α-cristobalite SiO2(101) with 4.9 single silanols per nm², band of the O-C stretch of CH2 bonded to C and O (mixed with the C-C stretch of CH3 bonded to C; the 3rd highest in wavenumber of 3 such; one mode per cell) at the reacting site after the step O-H* + Hf(OEt)4 → O-Hf(OEt)3* + EtOH, 1.6 nm² cell; DFT (PBEsol) (remark: not checked against measurements; the product may have lower forms); infrared intensity per cell for polarization perpendicular to the surface 0.4 km/mol
amorphous InGaZnO4 with 6.9 OH per nm², band of the Al-O stretch of O bonded to Al and two Zn (one mode per cell) at the reacting site after the step O-AlCl2* + H2O → O-AlCl(OH)* + HCl (earlier: AlCl3 monomer binds at O-H and loses Cl as HCl), 1.2 nm² cell; DFT (PBEsol) (remark: not checked against measurements; one small patch, and a learned potential made the glass; the product may have lower forms; rough, from few k-points); sum of the two in-plane components of the infrared intensity per cell 160 km/mol